With r2SCAN+rVV10, we obtain for the reaction Si-H* + Al(NMe2)3 → Si-Al(NMe2)2* + HNMe2 (ligand exchange on a hydrogen-ended surface) on Si(100)-(2×1) with a monolayer of hydrogen (one H on every dimerized Si) (1.18 nm² cell) (remark: its k-points omit Γ, so the gap may be too wide) a calculated HOMO–LUMO gap of the thin slab before reaction (including surface states) of 1.69 eV, a calculated band gap Eg of the thin slab with surface states at the transition-state geometry of 1.65 eV and a calculated band gap of the thin slab after the reaction step (surface states included, any gas-phase product removed) of 1.70 eV. Calculations on the reaction In-O-H* + AlMe3 → In-O-AlMe2* + CH4 (next cycle's ligand exchange; following O-H* + InMe3 → O-InMe2* + CH4 and then O-InMe2* + H2O → O-InMe(OH)* + CH4 and then O-InMe(OH)* + H2O → O-In(OH)2* + CH4; the grafted In is bonded to one O and one OH of the surface) on α-cristobalite SiO2(101) at a hydroxyl coverage of 4.9 nm⁻² (one OH per silanol Si) (1.63 nm² cell) with HSE06-D3(BJ)//r2SCAN+rVV10 (remark: the starting surface has a lower form) yield a calculated HOMO–LUMO gap of the thin slab before reaction (including surface states) of 6.17 eV, an E_HOMO − E_vac of the slab before the reaction step of -8.52 eV, a slab ε_LUMO referenced to the vacuum level (before reaction) of -2.35 eV, a calculated band gap of the thin slab after the reaction step (surface states included, any gas-phase product removed) of 4.28 eV, an energy of the slab's highest occupied state with respect to vacuum after reaction and desorption of any gaseous byproduct of -6.70 eV and a position of the reacted slab's lowest empty electronic state relative to E_vac after release of any product gas of -2.41 eV. Calculations on the etch step (*Ge)GeCl3 + Cl2(g) → *GeCl + GeCl4(g) (Cl2 breaking the last Ge-Ge back bond; once the site has reacted with 2 Cl2) on Si0.5Ge0.5(100)-2×1 with one Cl saturating the dangling bond of each dimer atom (at the Ge that starts bonded to Cl at 2.17, Cl at 2.17, Cl at 2.19 and Ge at 2.57 Å, whose 2.57 Å bond breaks, 1.22 nm² cell) with HSE06-D3(BJ)//r2SCAN+rVV10 (remark: includes the strain of a crowded layer; its k-points omit Γ, so the gap may be too wide; may include the relief of strain in an etched pit; one random arrangement of the alloy) yield a calculated thin-slab band gap including surface states after the reaction step and removal of any gaseous product of 1.87 eV, a slab HOMO energy vs. vacuum after reaction, with any gas-phase product removed of -6.55 eV and a bottom of the slab's unoccupied states relative to vacuum at the end of the step, with any evolved gas removed of -4.68 eV. Calculations on the reaction O-H* + O-Si(OH)3* → (O)2Si(OH)2* + H2O (condensation; following O-H* + SiCl4 → O-SiCl3* + HCl and then O-SiCl3* + H2O → O-SiCl2(OH)* + HCl and then O-SiCl2(OH)* + H2O → O-SiCl(OH)2* + HCl and then O-SiCl(OH)2* + H2O → O-Si(OH)3* + HCl; the grafted Si is bonded to one O of the surface) on hydroxylated α-Al2O3(0001) with 15.3 bridging OH per nm² (1.37 nm² cell) with HSE06-D3(BJ)//r2SCAN+rVV10 yield a calculated HOMO–LUMO gap of the thin slab before reaction (including surface states) of 6.11 eV, an E_HOMO − E_vac of the slab before the reaction step of -7.37 eV, a slab ε_LUMO referenced to the vacuum level (before reaction) of -1.26 eV, a calculated band gap of the thin slab after the reaction step (surface states included, any gas-phase product removed) of 5.59 eV, an energy of the slab's highest occupied state with respect to vacuum after reaction and desorption of any gaseous byproduct of -6.37 eV and a position of the reacted slab's lowest empty electronic state relative to E_vac after release of any product gas of -0.78 eV. Calculations on the reaction B(C2H5)3(g) → B(C2H5)2* + C2H5* (dissociative adsorption; B(C2H5)2 goes to the N atom and C2H5 to the Ga atom) at two bonded surface atoms (bare Ga and bare N) on adsorbate-free GaN(11-20) (1.14 nm² cell) with r2SCAN+rVV10 (remark: its k-points omit Γ, so the gap may be too wide) yield a calculated HOMO–LUMO gap of the thin slab before reaction (including surface states) of 3.08 eV, a calculated band gap Eg of the thin slab with surface states at the transition-state geometry of 2.91 eV and a calculated electronic gap of the thin slab model with its surface states after reaction and before any product desorbs of 2.73 eV. With HSE06-D3(BJ)//r2SCAN+rVV10, we obtain for the reaction SiH2Cl2 → SiH2Cl* + Cl* (dissociative adsorption) on bare wurtzite ZnO(10-10) (1.34 nm² cell) (remark: the path is probably at a poor site) a calculated electronic gap of the thin slab model with its surface states after reaction and before any product desorbs of 2.55 eV. With HSE06-D3(BJ)//r2SCAN+rVV10, we obtain for the reaction O-H* + GaMe3 → O-GaMe2* + CH4 (first ligand exchange) on monoclinic HfO2(-111) hydroxylated to 2.3 terminal OH/nm² and 2.3 bridging OH/nm² (1.31 nm² cell) (remark: other bonds change too) a calculated band gap Eg of the thin slab with surface states at the transition-state geometry of 5.24 eV, a calculated band gap of the thin slab after the reaction step (surface states included, any gas-phase product removed) of 5.71 eV, an energy of the slab's highest occupied state with respect to vacuum after reaction and desorption of any gaseous byproduct of -7.25 eV and a position of the reacted slab's lowest empty electronic state relative to E_vac after release of any product gas of -1.53 eV. Calculations on the etch step F2(g) → F (on a further Ge) + F (on a further H), with the surface's Ge-Ge and Ge-H parted, which frees HF, with the surface's Ge-Ge formed (the first reaction of F2 near the Ge-Ge back bond of (*Ge)(*GeH)GeF2; once the site has reacted with 1 HF) on (110)-oriented germanium in which every top surface atom carries one H atom (1.36 nm² cell) with r2SCAN+rVV10 (remark: its k-points omit Γ, so the gap may be too wide; the saddle may be that of another motion) yield a calculated energy gap Eg of the thin slab with its surface states at the transition state of 0.25 eV.